{"formula": "baddeleyite-type HfO2", "case": "point defect Se_O, O site type: 3 × Hf at mean 2.08 Å, spin polarization 0 μB at q = 0 and 1 μB at q = -1", "xc": "HISS", "remark": "from an extrapolated curve; such values missed their lab check", "E_rel (q = -1, from the q = 0 geometry) [eV]": 0.74, "Huang–Rhys factor for lattice relaxation after the charge-state change 0 → -1, evaluated in charge state -1": 20}